Computed values

Calculations on Mo(acac)3* decomposition to Mo(CH3C(O)CC(CH3)O)(acac)2* and H* over Mo(110) (acac: acetylacetonate) with optB88-vdW//rev-vdW-DF2 (remark: the same calculation in rev-vdW-DF2 missed its lab check) yield an activation barrier from the adsorbed reactant of 0.65 eV and an energy of the transition state relative to the gas-phase reactant of -5.86 eV. Calculations on a free-standing (110) film of 8 cation layers cut from polar orthorhombic (Pca21) Hf0.5Zr0.5O2 (polar axis c, Hf and Zr in alternate planes, with 1 × (O replaced by 2 Cl) on each face per 37 Å² cell) with r2SCAN+rVV10 (remark: not checked against measurements) yield a spacing between cation layers 1 and 2 (counted from the surface, mean of both faces) of 1.518 Å, a spacing between cation layers 2 and 3 (counted from the surface, mean of both faces) of 2.087 Å, a spacing between cation layers 3 and 4 (counted from the surface, mean of both faces) of 1.578 Å and a spacing between cation layers 4 and 5 (counted from the surface, mean of both faces) of 2.058 Å. With HSE06-D3(BJ)//r2SCAN+rVV10, we obtain for the reaction O-H* + (O)2TiCl2* → (O)3TiCl* + HCl (later ligand exchange; following O-H* + TiCl4 → O-TiCl3* + HCl and then O-H* + O-TiCl3* → (O)2TiCl2* + HCl; the grafted Ti is bonded to two O of the surface) on anatase TiO2(001) surface hydroxylated with 4.7 singly coordinated (terminal) OH per nm² (1.28 nm² cell) (remark: not checked against measurements; may be largely strain) a reaction energy (to the separated products) of 1.22 eV, a reaction energy (to the adsorbed products, before desorption) of 0.91 eV and a desorption energy of the gaseous product of 0.31 eV. Calculations on Be on the In site in ZnInGaO4 (space group R3m, rhombohedral) (ordered model, charge -1, Be relaxed off the site, no free-carrier scattering, averaged over directions) with PBEsol (partly with r2SCAN force constants) + T-matrix and Boltzmann transport (remark: the same calculation in r2SCAN missed its lab check on dopants that give free carriers; the defect's scattering is probably a little low; the real, disordered material conducts heat much less well) yield a lattice thermal conductivity at 300 K (1e17 defects/cm³) of 23.2 W/(m K), a lattice thermal conductivity at 300 K (1e18 defects/cm³) of 23.2 W/(m K), a lattice thermal conductivity at 300 K (1e19 defects/cm³) of 22.6 W/(m K), a lattice thermal conductivity at 300 K (1e20 defects/cm³) of 19.0 W/(m K) and a lattice thermal conductivity at 300 K (1e21 defects/cm³) of 10.9 W/(m K). With HSE06, we obtain for Fe at an interstitial site in β-Si3N4 (in the lowest form on its migration path) (remark: not checked against measurements) a relaxation volume (charge 0) of 1.3 Å³. Calculations on the gas-phase dissociation Si2Me6 → SiMe3 + SiMe3 with B2GP-PLYP-D3(BJ)//ωB97X-D3(BJ) (remark: not checked against measurements) yield a bond dissociation energy at 0 K of 3.38 eV. With LC-ωPBE, we obtain for a C DB backed by three Si atoms near the interface of SiO2 with the polar faces of 4H-SiC, interface model 4 (0.8 Å into the 4H-SiC from interface 2, the C face, (000-1), of 4H-SiC against SiO2, total charge 0, reaction: C• + H2 → C-H + H) (remark: one path at one site in one model; the products have a lower arrangement; the same calculation in HSE06 missed its lab check) a reverse barrier of 0.37 eV and a reaction energy (final less initial state) of -0.20 eV. With TASK on r2SCAN geometries, we obtain for 3C-SiC (space group F-43m) with 1.56% of the Si atoms replaced by P (7.6×10²⁰ cm⁻³) (periodic array of neutral dopants, at the undoped r2SCAN lattice, no spin-orbit coupling) (remark: the same calculation in HSE06 missed its lab check) a Fermi level above the valence band edge of 2.403 eV, an optical effective mass of the electrons of 0.324 m_e and a unscreened plasma energy of 1.79 eV. With RPBE, we obtain for a Co vacancy in CoSi2 (space group Fm-3m, cubic) (remark: the same calculation in r2SCAN missed its lab check on diffusion in compounds) a migration barrier of 2.31 eV and an activation energy of diffusion, formation plus migration (stoichiometric crystal at 300 °C) of 3.06 eV. With PBE0-D3(BJ), we obtain for gaseous Zn(acac)2(CO) (acac: acetylacetonato) a shortest Zn-O distance (centre to ligand) of 1.938 Å, a longest Zn-O distance (centre to ligand) of 1.941 Å, a Zn-C distance (centre to ligand) of 3.399 Å, an intrinsic atomic orbital charge on the central Zn of 1.53 e and a Bader charge on the central Zn of 1.39 e. Calculations on Mo on the B site in c-BN (charge +1, 2 unpaired electrons, no free-carrier scattering) with HSE06 (partly with r2SCAN force constants) + T-matrix and Boltzmann transport (remark: the same calculation in r2SCAN missed its lab check on dopants that give free carriers; the defect's scattering is probably a little low; leaves out scattering by the defect's spin or reorientation; from a small supercell, whose images affect the defect strongly) yield a threshold defect concentration (lowering the lattice thermal conductivity at 300 K by 10%) of 3.2e+18 cm⁻³ and a threshold defect concentration (lowering the lattice thermal conductivity at 300 K by 50%) of 5.2e+19 cm⁻³. Calculations on the reaction H2O* → OH* + H* on Al/Ni-terminated NiAl(110) precovered with 10.7 O per nm² (0.94 nm² cell) with r2SCAN+rVV10//rev-vdW-DF2 (remark: the same calculation in rev-vdW-DF2 missed its lab check on clean surfaces' barriers; the surface itself rearranges; an adsorbed state may be short-lived; the barrier may be too high, as the path starts above the reactants' lowest state) yield a reverse activation barrier from the separately adsorbed products of 1.45 eV. With r2SCAN+rVV10, we obtain for an unsupported (100) nanosheet of 8 cation layers taken from cubic rock-salt MgO (Fm-3m) (2×2 cell, with 2 NH3 taken up on each face per 35 Å² cell) (remark: not checked against measurements) a spacing between cation layers 1 and 2 (counted from the surface, mean of both faces) of 2.080 Å, a spacing between cation layers 2 and 3 (counted from the surface, mean of both faces) of 2.099 Å, a spacing between cation layers 3 and 4 (counted from the surface, mean of both faces) of 2.093 Å and a spacing between cation layers 4 and 5 (counted from the surface, mean of both faces) of 2.096 Å. Calculations on the gas-phase dissociation RhCp(cod)⁺ → RhCp + cod⁺ (cod: 1,5-cyclooctadiene) with ωB97M-V//ωB97X-D3(BJ) (remark: not checked against measurements) yield a dissociation energy at 0 K of 5.41 eV. Calculations on Pd diffusion in the Σ9 symmetric tilt grain boundary of fcc Au with (221) boundary plane and [1-10] tilt axis with r2SCAN (remark: this method missed its lab check; may depend on the cell's width) yield a migration barrier of the Pd interstitial or interstitialcy (along [1-10]) of 0.54 eV and a migration barrier of the Pd interstitial or interstitialcy (along [11-4]) of 0.59 eV. With PBE0-D3(BJ)//ωB97X-D3(BJ), we obtain for the gas-phase dissociative ionization e⁻ + NO3 → NO2 + O⁺ + 2 e⁻ (parent molecule: the neutral radical of the nitrato ligand) (remark: not checked against measurements) a thermochemical threshold energy at 0 K of 16.05 eV.